Simulation summary

tetragonal magnesium germanium phosphide [I-42d], P = 1.5 GPa by PET-MAD-S 1.6 (machine-learned potential) → mean atomic volume 22 Å3/atom